[PBE] half-Heusler NiSbZn, Ag substituting for Ni (AgNi), 1 in 8: density of electronic states g(E) within roughly 0.4 eV on either side of the Fermi level = 0.343 states/eV per atom
[PBE] trigonal MnPtTe2 (P-3m1), (10-10)-oriented surface, 3.7 Å film: surface energy γ = 0.2 J/m^2